Computed values

Compound; Space group; System; Method; Surface energy [J/m2]
cubic samarium manganese oxide (SmMn7O12); No. 204; (321) slab; r2SCAN meta-GGA; 1.30